Calculated properties

| Compound | Symmetry | Theory | Remark | Result |
|---|---|---|---|---|
| Pt₆Mn₅Ru | C2/m | r²SCAN | not the ground state; doubtful | electronic density of states near the Fermi level (within about 0.4 eV) 0.678 states/eV per atom; spin polarisation near the Fermi level 17.25 %; largest local magnetic moment (spin contribution) 4.087 μ_B |
| Hf₂TiSe₆ | C2/m | rev-vdW-DF2 | - | electronic density of states near the Fermi level (within about 0.2 eV) 0.158 states/eV per atom |
| C14 Mo₂Co₃Si | - | GGA-PBEsol | - | calculated band gap 0.00 eV |
| W₂Pt₄Ni₃ | C2/m | HSE | - | calculated band gap 0.00 eV |